When RhLiZnGa (Pm) (+2.25% uniaxial strain along [001]) is calculated with r2SCAN, the lattice constant a is 4.921 Å, the lattice constant b is 4.175 Å, the lattice constant c is 5.438 Å, the density is 7.340 g/cm³, the mean distance to the nearest neighbour is 2.471 Å and the shortest distance from Rh to its first shell of neighbours is 2.506 Å.
We ran PBEsol on Y2TaN3O (Immm) (at the lattice parameters of La2TaN3O) (remark: doubtful) and found that its mean electron mass is 0.23 electron masses.
When CaH2 (Fm-3m) (starting from the Pa-3 structure) is calculated with r2SCAN, the density is 1.755 g/cm³, the mean distance to the nearest neighbour is 2.347 Å, the lattice constant a is 5.421 Å and the shortest distance from Ca to another atom is 2.347 Å. As measured, CaH2 (distorted PbCl2 type, Pnma) has a density of 1.9 g/cm³.
We ran LAK on KSrGeO3F (P-6m2) and found that its volume is 19.3 Å³ per atom.
We ran r2SCAN on CoRh3As4S4 (R3) and found that its volume is 15.8 Å³ per atom.
We ran MACE-MPA-0 (machine-learned potential) on Ga2Al4P3As3 (P3m1) and found that its elastic constant C44 is 32.02 GPa, its Poisson's ratio (Hill average) is 0.306, its Vickers hardness (empirical estimate) is 5.626 GPa, its longitudinal speed of sound in a polycrystal is 6.149 km/s, its transverse speed of sound in a polycrystal is 3.249 km/s and its elastic Debye temperature is 385.0 K.
When MnAu3Ga (P21/m) (spins ferromagnetic) is calculated with r2SCAN (remark: doubtful: it includes the strain energy of another functional's geometry), the energy of formation is -0.21 eV per atom.
We ran GW (G0W0 from HSE06) on Cs5AuO2Se (P4/mmm) and found that its computed smallest direct gap is 2.559 eV.
When Ga2Al2As3Sb (R3m) is calculated with HSE06, the computed smallest direct gap is 0.741 eV.
We ran PBEsol on NiAl (R-3m) and found that its energy of formation is -0.42 eV per atom. Measurements on NiAl (Pm-3m) find a formation enthalpy of -118 kJ/mol (ordered).
When K2In2IBr5 (P1) is calculated with r2SCAN, the energy of formation is -1.41 eV per atom.
We ran revTPSS on GaAl5As4Sb2 (P3m1) (shear strain of +5.4% between the [0001] and [1-100] directions) and found that its energy relative to the unstrained cell is 6.143 meV/atom and its shear stress is 1.450 GPa.
We ran PBEsol on delafossite YCuO2 (R-3m) (+1.2% biaxial strain parallel to (10-10)) and found that its volume is 15.2 Å³ per atom.
We ran HSE06 on MgAu2Ga (Fm-3m) and found that its elastic constant C44 is 34.83 GPa and its Poisson's ratio (Hill average) is 0.430.
When Fe6PtPd (Fm-3m) (+1.5% [001] uniaxial strain) is calculated with LDA, the density of states within about 0.2 eV of the Fermi level is 1.545 states/eV per atom, the spin polarisation near the Fermi level is -10.46 % and the largest spin moment on one atom is 2.456 μB.
When ScNiO3 (Pnma) (opposite spins on successive (001) layers) is calculated with r2SCAN, the net moment is 0.00 μB per atom.
When V3Zn2 (I4/mmm) (+1.5% [110] uniaxial strain) is calculated with PET-MAD-S 1.6 (machine-learned potential), the volume is 13.3 Å³ per atom.
We ran r2SCAN on AlMo (C2/m) and found that its volume is 15.2 Å³ per atom.
When Mg2ZrPbO6 (R3) (+2% biaxial strain parallel to (0001)) is calculated with PBEsol (remark: doubtful), the hole mass (harmonic mean over directions) is 2.572 m_e.
We ran SevenNet-l3i5 (machine-learned potential) on Cr2Pt3 (I4/mmm) and found that its shear modulus (Hill average) is 74.28 GPa, its Young's modulus (Hill average) is 195.9 GPa, its elastic constant C11 is 322.6 GPa, its elastic constant C12 is 79.31 GPa, its elastic constant C13 is 135.8 GPa and its elastic constant C33 is 273.1 GPa.
When MnPtGe (P63/mmc) is calculated with SevenNet-l3i5 (machine-learned potential), the volume is 15.3 Å³ per atom.
When PuRh2 (Fd-3m) is calculated with HSE06, the computed band gap is 0.00 eV. Measurements on it find a band gap of 0 eV (MgCu2 type, a metal, no gap).
We ran r2SCAN on LaAuSeSO8 (P3m1) (remark: doubtful) and found that its hole mass (harmonic mean over directions) is 5.694 m_e.
We ran SevenNet-l3i5 (machine-learned potential) on Ag2AsOF5 (Imm2) (-1% biaxial strain parallel to (001)) and found that its energy relative to the unstrained cell is 0.741 meV/atom and its mean in-plane stress, positive in tension is -0.651 GPa.
When Ni3Ag2Al (C2/m) is calculated with PET-OMat-S (machine-learned potential) (remark: doubtful), the volume is 13.4 Å³ per atom.
When Hg2BeTe3 (P-3m1) is calculated with WC, the computed band gap is 0.00 eV.
We ran MACE-MPA-0 (machine-learned potential) on MnPd4Au (P-1) and found that its energy of formation is -0.19 eV per atom.
We ran r2SCAN on Na2ScInCl6 (R3) (R3 ordered phase, 50% dissimilar pairs) (remark: doubtful) and found that its mean electron mass is 6.46 electron masses.
When wurtzite ZnTe (P63mc) (-3% biaxial strain parallel to (11-20)) is calculated with r2SCAN, the hole mass (harmonic mean over directions) is 0.314 m_e, the energy relative to the unstrained cell is 15.80 meV/atom and the mean in-plane stress, positive in tension is -2.901 GPa. When unstrained ZnTe (zincblende, F-43m) is measured, the hole mass is 0.65 m_e (300 K).
We ran HSE06 on GeSiO4 (I41md) (-3% biaxial strain parallel to (001)) and found that its computed smallest direct gap is 5.742 eV.
We ran HSE06 on SrAuO2 (C2/m) (-1.5% [010] uniaxial strain) and found that its computed smallest direct gap is 3.011 eV, its energy relative to the unstrained cell is 1.847 meV/atom and its uniaxial stress, positive in tension is -2.333 GPa.
We ran MACE-MPA-0 (machine-learned potential) on Mg2HgCdTe4 (P3m1) and found that its shear modulus (Hill average) is 12.58 GPa, its Young's modulus (Hill average) is 33.56 GPa, its elastic constant C11 is 52.53 GPa, its elastic constant C12 is 28.53 GPa, its elastic constant C13 is 20.69 GPa and its elastic constant C33 is 57.93 GPa.